Simulation summary

- WMnAs (space group P4/nmm): HSE06 hybrid DFT (remark: not the ground state; doubtful: it includes the strain energy of another functional's geometry) energy of formation 0.08 eV/atom
- CaCoNi2Ga4 (space group R-3m): DFT (PBEsol) energy of formation -0.42 eV/atom
- FeIr2Ga (space group Fm-3m), at 6 GPa: SevenNet-0 (machine-learned potential) volume 13.6 Å³/atom
- carbon tetrafluoride (CF4) (space group C2/c): r2SCAN+D3(BJ) density 2.312 g/cm³, β of the conventional cell 119.6 °